At the DFT (PBE) level, the (100) surface of tetragonal Ta-W-Mo compound TaWMo (I4mm) (film thickness 4.8 Å) shows a workfunction of 3.17 eV.
According to PET-OMat-S (machine-learned potential), CoNiAl2 (Pmma) has a bulk modulus of 165 GPa.
At the DFT (PBE) level, the (110) surface of tetragonal Fe-Co compound FeCo₃ (P4/mmm) (film thickness 7.1 Å) shows a magnetization M of 2.01 Bohr magnetons per atom.
According to DFT (PBEsol), Ni substituting for Li in LiBiCl6 (R-3) (1 in 4) has a cell spin magnetic moment of 1.073 Bohr magnetons and a maximum local spin moment of 0.767 Bohr magnetons.
According to r²SCAN+rVV10, the (001) surface of reidite (ZrSiO4) (I41/a) (10.5 Å film) has an IP of 7.73 eV.
At the DFT (PBEsol) level, the (010) surface of TaNbCS (Imm2) (7.9 Å film) shows a surface formation energy of 2.65 J/m^2.
At the rVV10 level, the point defect Pb_Sb in hexagonal Ge₂Sb₂Te₅ (12.5% Pb doping) shows a lattice constant a of 4.333 Å, a lattice parameter c of 17.46 Å, an avg. dopant–NN distance (6 neighbors) of 3.232 Å and a relative change in mean atomic volume of -0.189 %.
At the DFT (PBEsol) level, a neutral O interstitial in Ge3N4 (P31c) (28-atom cell) shows a maximum change in position of a host atom of 0.229 Å.
According to PET-OMat-S (machine-learned potential), tetragonal strontium calcium titanium oxide (SrCaTi₂O₆) (I4̄2m) has a mean atomic volume of 11.9 Å3/atom.
According to DFT (PBE), the (110) surface of L10 CoPt (P4/mmm) (film thickness 7.5 Å) (remark: doubtful: it includes the strain energy of another functional's geometry) has a surface formation energy of 2.34 J/m^2.
At the r2SCAN meta-GGA level, a neutral Pb-on-S antisite in Pb3CdSSe3 (R3m) (32-atom cell, from the pure elements) shows a ΔE_f of 3.32 eV.
At the RPBE level, Pt3NiSi4 (Pm) shows a D(E) averaged from about 0.4 eV below to about 0.4 eV above E_F of 0.266 states/eV per atom.